Computed values

With PET-OMAD-S (machine-learned potential), we obtain for As2 Na1 Sn2 (R-3m) (uniaxially strained by +2.4% along [1-100], zero transverse strain) an energy relative to the unstrained cell of 3.390 meV/atom and a uniaxial stress, positive in tension of 1.702 GPa. Calculations on Pt (Fm-3m) ((001) biaxial strain, ε = +0.8%) with DFT (PBE) yield a density of states within about 0.2 eV of the Fermi level of 1.775 states/eV per atom, a mean Fermi velocity of 4.319 10⁵ m/s, an energy relative to the unstrained cell of 1.602 meV/atom and a mean in-plane stress, positive in tension of 1.878 GPa. Calculations on N3 Nb2 Zr1 (P-3m1) (under 6 GPa pressure) with DFT (PBEsol) yield a calculated band gap of 0.0 eV. With DFT (r2SCAN), we obtain for Nb1 O8 Ti2 W1 (Pm) ((100) biaxial strain, ε = +3.6%) a density of states within about 0.4 eV of the Fermi level of 0.489 states/eV per atom. With GW (G0W0 from PBEsol), we obtain for rock-salt SnSe (Fm-3m) (remark: doubtful: the step to a band edge, which was taken from another method's bands, may not hold here) a calculated smallest direct gap of 0.191 eV. Measurements on SnSe (Pnma) find a smallest direct gap of 1.3 eV (bulk). Calculations on As1 Br3 Ca3 (Pm-3m) with DFT (r2SCAN) yield a volume of 30 Å³ per atom. With PET-OMAD-S (machine-learned potential), we obtain for O5 Ta2 (Cmmm) (-1% [010] uniaxial strain) (remark: without LO-TO splitting) a highest zone-center phonon of 843 cm⁻¹. Calculations on Ba1 Ni3 Tl6 (Cmcm) with DFT (PBE) yield a volume of 24 Å³ per atom. Calculations on As1 P1 Si1 Zn1 (R3m) with DFT (PBE) yield a density of states within about 0.2 eV of the Fermi level of 0.262 states/eV per atom and a mean Fermi velocity of 4.052 10⁵ m/s. With DFT (PBEsol), we obtain for AuGaTe2 (P4/nmm) (remark: doubtful: it includes the strain energy of another functional's geometry) a formation energy of -0.1 eV per atom. With DFT (PBEsol), we obtain for α-cristobalite SiO₂ a lattice constant a of 5.046 Å, a lattice constant c of 7.035 Å, a density of 2.228 g/cm³, a mean distance to the nearest neighbour of 1.620 Å, a shortest distance from Si to its first shell of neighbours of 1.620 Å and a longest distance from Si to its first shell of neighbours of 1.620 Å. In experiments on SiO2 (P41212), a = 4.971, c = 6.918 Å (tetragonal) and the density is 2.26 g/cm³ (cristobalite, X-ray density, phase in fly ash sintered at 1200 C, X-ray diffraction). Calculations on Al1 In3 P4 (Pmm2) (at the lattice parameters of In₃AlAs₄) with DFT (PBEsol) yield a shear modulus (Hill average) of 33.28 GPa, a Young's modulus (Hill average) of 78.99 GPa, a Poisson's ratio (Hill average) of 0.187, a longitudinal speed of sound in a polycrystal of 4.741 km/s and a transverse speed of sound in a polycrystal of 2.942 km/s. With DFT (PBE), we obtain for Fe1 Mn1 Ni2 (Pmmm) a lattice constant a of 2.628 Å, a lattice constant b of 3.425 Å, a lattice constant c of 5.267 Å, a density of 7.994 g/cm³ and a mean distance to the nearest neighbour of 2.522 Å. Calculations on Cl1 P1 Pd2 Sb2 (P2₁) with PET-OMat-S (machine-learned potential) yield a formation energy of -0.4 eV per atom. Calculations on Al1 N4 Sc2 Y1 (Cm) ((100) biaxial strain, ε = -0.75%) with PET-OMAD-S (machine-learned potential) yield an energy relative to the unstrained cell of 1.803 meV/atom and a mean in-plane stress, positive in tension of -3.330 GPa. With DFT (LDA), we obtain for 1T-HfS2 (P-3m1) a volume of 21 Å³ per atom.